Within DFT (r2SCAN), tetragonal YMg6Ag2 (space group P4/mmm) is found to have an average Bader volume per Y atom of 19.2 Å³, an average Bader volume per Mg atom of 16.5 Å³ and an average Bader volume per Ag atom of 41.4 Å³.

monoclinic U3Hf2ZrN6 (space group C2/m) was studied in DFT (r2SCAN), where its average Bader volume per U atom equals 17.8 Å³, its average Bader volume per Hf atom equals 10.9 Å³, its average Bader volume per Zr atom equals 11.3 Å³ and its average Bader volume per N atom equals 11.9 Å³.

monoclinic BaPt(AsO4)2 (space group C2/m) was studied in DFT (r2SCAN), where its average Bader volume per Ba atom equals 25.4 Å³, its average Bader volume per Pt atom equals 12.1 Å³, its average Bader volume per As atom equals 8.1 Å³ and its average Bader volume per O atom equals 14.8 Å³.

Within r2SCAN+rVV10, CsRb2HTe (space group P4/mmm) is found to have an average Bader volume per Cs atom of 38.3 Å³, an average Bader volume per Rb atom of 30.3 Å³, an average Bader volume per H atom of 14.8 Å³ and an average Bader volume per Te atom of 67.0 Å³.

Within r2SCAN+rVV10, C12H8Ag2N4 (space group C2/c) is found to have an average Bader volume per Ag atom of 23.5 Å³, an average Bader volume per C atom of 9.5 Å³, an average Bader volume per N atom of 12.9 Å³ and an average Bader volume per H atom of 6.0 Å³.

Within DFT (r2SCAN), Cu2AuInS4 (space group I-42m) is found to have an average Bader volume per Cu atom of 13.3 Å³, an average Bader volume per Au atom of 23.5 Å³, an average Bader volume per In atom of 18.6 Å³ and an average Bader volume per S atom of 23.6 Å³.

Within r2SCAN+rVV10, triclinic Li2CaCeBr8 (space group P-1) is found to have an average Bader volume per Li atom of 3.9 Å³, an average Bader volume per Ca atom of 13.9 Å³, an average Bader volume per Ce atom of 18.8 Å³ and an average Bader volume per Br atom of 41.0 Å³.

MgInAlF6 (space group P312) was studied in DFT (r2SCAN), where its average Bader volume per Mg atom equals 4.5 Å³, its average Bader volume per In atom equals 31.4 Å³, its average Bader volume per Al atom equals 3.0 Å³ and its average Bader volume per F atom equals 15.6 Å³.

Within DFT (r2SCAN), orthorhombic Rh5Sn (space group Cmmm) is found to have an average Bader volume per Rh atom of 14.8 Å³ and an average Bader volume per Sn atom of 14.0 Å³.

Within DFT (r2SCAN), monoclinic LiCa2Fe2N3 (space group C2/c) is found to have an average Bader volume per Li atom of 3.3 Å³, an average Bader volume per Ca atom of 13.1 Å³, an average Bader volume per Fe atom of 15.5 Å³ and an average Bader volume per N atom of 16.2 Å³.

Within DFT (r2SCAN), tetragonal HfNbIr2 (space group P4/mmm) is found to have an average Bader volume per Hf atom of 12.0 Å³, an average Bader volume per Nb atom of 13.1 Å³ and an average Bader volume per Ir atom of 20.6 Å³.

triclinic La5Gd3O12 (space group P1) was studied in DFT (r2SCAN), where its average Bader volume per La atom equals 19.8 Å³, its average Bader volume per Gd atom equals 15.8 Å³ and its average Bader volume per O atom equals 16.7 Å³.

Within DFT (r2SCAN), La2Ni4Sn3Sb (space group P-4m2) is found to have an average Bader volume per La atom of 22.4 Å³, an average Bader volume per Ni atom of 16.4 Å³, an average Bader volume per Sn atom of 23.0 Å³ and an average Bader volume per Sb atom of 24.0 Å³.

Within DFT (r2SCAN), orthorhombic IrGe4 (space group Ccce) is found to have an average Bader volume per Ir atom of 20.0 Å³ and an average Bader volume per Ge atom of 16.6 Å³.

Within r2SCAN+rVV10, orthorhombic CuN4S4Cl2 (space group Pnma) is found to have an average Bader volume per Cu atom of 10.4 Å³, an average Bader volume per N atom of 15.6 Å³, an average Bader volume per S atom of 17.9 Å³ and an average Bader volume per Cl atom of 27.0 Å³.

Within DFT (r2SCAN), Y4CuAl (space group C2/c) is found to have an average Bader volume per Y atom of 22.9 Å³, an average Bader volume per Cu atom of 29.8 Å³ and an average Bader volume per Al atom of 42.1 Å³.

tetragonal Sr5Si2Bi (space group I4/mcm) was studied in DFT (r2SCAN), where its average Bader volume per Sr atom equals 23.4 Å³, its average Bader volume per Si atom equals 42.4 Å³ and its average Bader volume per Bi atom equals 62.4 Å³.

triclinic La2Si3 (space group P-1) was studied in DFT (r2SCAN), where its average Bader volume per La atom equals 23.2 Å³ and its average Bader volume per Si atom equals 24.8 Å³.

tetragonal Ag2MnAsS4 (space group I-4) was studied in DFT (r2SCAN), where its average Bader volume per Ag atom equals 22.1 Å³, its average Bader volume per Mn atom equals 13.7 Å³, its average Bader volume per As atom equals 17.7 Å³ and its average Bader volume per S atom equals 26.3 Å³.

Within DFT (r2SCAN), Ho3Ru2Ge3 (space group Cmcm) is found to have an average Bader volume per Ho atom of 16.8 Å³, an average Bader volume per Ru atom of 21.6 Å³ and an average Bader volume per Ge atom of 21.3 Å³.

Within DFT (r2SCAN), orthorhombic BaNiAl4 (space group Cmcm) is found to have an average Bader volume per Ba atom of 24.4 Å³, an average Bader volume per Ni atom of 27.3 Å³ and an average Bader volume per Al atom of 17.3 Å³.

CsSrTiI6 (space group P1) was studied in r2SCAN+U+rVV10, where its average Bader volume per Cs atom equals 39.0 Å³, its average Bader volume per Sr atom equals 22.3 Å³, its average Bader volume per Ti atom equals 11.8 Å³ and its average Bader volume per I atom equals 49.9 Å³.

Within DFT (r2SCAN), tetragonal ZrPt2 (space group I4/mmm) is found to have an average Bader volume per Zr atom of 12.0 Å³ and an average Bader volume per Pt atom of 20.2 Å³.

Within DFT (r2SCAN), cubic Nb6RuAu (space group Pm-3) is found to have an average Bader volume per Nb atom of 15.7 Å³, an average Bader volume per Ru atom of 21.7 Å³ and an average Bader volume per Au atom of 22.8 Å³.